## rocksalt MgO, N on the O site, ground-state structure at each charge state q
HSE06 results
remark: not checked against measurements
E(0/-) - E_VBM: 2.44 eV
pressure derivative of the (0/-1) level position above the valence-band maximum: 12 meV/GPa
linear pressure coefficient of E_CBM − ε(0/-1): 53 meV/GPa

## alpha-quartz SiO2, H interstitial paired with the F interstitial, ground-state structure at each charge state q
DD-r2SCAN results
remark: not checked against measurements
E(+/0) - E_VBM: 1.71 eV
pressure derivative of the (+1/0) level position above the valence-band maximum: 144 meV/GPa
linear pressure coefficient of E_CBM − ε(+1/0): -15 meV/GPa

## beta-Ga2O3, Pb on the Ga site, 4i Wyckoff site, 6 O neighbours, mean distance 2.00 Å
DD-RSH-CAM results
remark: spin-orbit coupling matters here, and is left out; the host's gap may be too wide; this method missed its lab check
E(+/-) - E_VBM: 4.55 eV
E_CBM - E(+/-): 1.19 eV

## alpha-Al2O3 in R-3c, rhombohedral, H interstitial, spin magnetic moments of 0 and 1 μB in charge states +1 and 0, respectively
HSE06 results
remark: one charge is never the lowest (negative U)
E(+/0) - E_VBM: 6.07 eV
E_CBM - E(+/0): 2.04 eV

## ZrO2 in Pca21, Cr on Zr's site
r2SCAN with HSE06 band edges results
remark: less sure for a partly filled d or f shell; the host's gap may be too narrow; this method missed its lab check
E(-/2-) - E_VBM: 4.44 eV
E_CBM - E(-/2-): 1.06 eV

## monoclinic HfO2, O vacancy defect paired with F on the O site, 3-fold Hf-coordinated O site (mean distance 2.08 Å) and 3-fold Hf-coordinated O site (mean distance 2.08 Å), total magnetic moment 0 μB for q = +3 and 1 μB for q = +2
DD-r2SCAN results
remark: the pair isn't bound at some charges
E(3+/2+) - E_VBM: 3.91 eV
E_CBM - E(3+/2+): 2.67 eV

## InGaZnO4 in P2/m, monoclinic, Se on the O site, cation-ordered structure, O site coordinated by 1 Ga + 3 In, average distance 2.15 Å, total magnetic moment 0 μB for q = +6 and 1 μB for q = +5, metastable configuration for q = +6
DD-r2SCAN results
remark: it has rearranged away from the named sites; the same atoms are lower as another defect; one charge is never the lowest (negative U); an unsure charge correction
E(6+/5+) - E_VBM: 1.60 eV
E_CBM - E(6+/5+): 2.48 eV

## cassiterite (SnO2), Cd on the Sn site
DD-RSH-CAM results
remark: a charge may not be stable; the host's gap may be too wide
E(0/-) - E_VBM: 1.70 eV
E_CBM - E(0/-): 2.45 eV
E(-/2-) - E_VBM: 1.91 eV
E_CBM - E(-/2-): 2.23 eV

## N on O's site in amorphous In-Ga oxide (In:Ga = 2:1), at an O site originally bonded to Ga at 1.83 Å, In at 2.11 Å, In at 2.19 Å
r2SCAN results
remark: a learned potential made the glass; not checked against measurements, and a related check on crystals missed; one site in one model
E(+/-) - E_VBM: 1.06 eV

## anatase TiO2 in I41/amd, interstitial Cu
G0W0 from r2SCAN + r2SCAN relaxation energies results
remark: a lower state may be missing; less sure for a partly filled d or f shell; the host's gap is unsure; a doubtful quasiparticle; not converged with the cell's size; not checked against measurements
E(2+/+) - E_VBM: 2.96 eV

## wurtzite CdSe in P63mc, interstitial B
DD-RSH-CAM results
remark: a lower state may be missing; spin-orbit coupling matters here, and is left out; this method missed its lab check
E(3+/+) - E_VBM: 1.38 eV
E_CBM - E(3+/+): 0.72 eV
E(+/0) - E_VBM: 1.96 eV
E_CBM - E(+/0): 0.14 eV

## N_O in amorphous In-Ga-Zn-O (In:Ga:Zn = 3:1:2), at an O site with original bond lengths of 1.93 and 1.94 Å (Zn–O) and 2.05 Å (In–O)
r2SCAN results
remark: a learned potential made the glass; not checked against measurements, and a related check on crystals missed; one site in one model
E(+/-) - E_VBM: 0.68 eV